DFT results

compound; symmetry; system; functional; remark; result
substitutional N on an O site with added H near the amorphous Al₂O₃/amorphous InGa₃Zn₂O₈ interface; -; 6.3 Å from interface 1 on the amorphous InGa₃Zn₂O₈ side; TASK; "one site in one model; shallow levels aren't counted; the passivant doesn't stay bonded at the defect; includes a wider rearrangement of the stack; a more oxidized form may be more stable"; "most stable defect charge state with the Fermi energy at the amorphous InGa₃Zn₂O₈ valence-band edge 6 e; stable charge q with the Fermi energy at the amorphous InGa₃Zn₂O₈ conduction-band edge 0.00 e"
orthorhombic Cu₃Al; #59; freestanding [010]-oriented nanowire, 0.77 nm in diameter,, with a the shorter of a and b, 20 atoms per period, composition Al₅Cu₁₅; RPBE on rescaled r2SCAN geometries; this method missed its lab check on elements' work functions; Φ 4.24 eV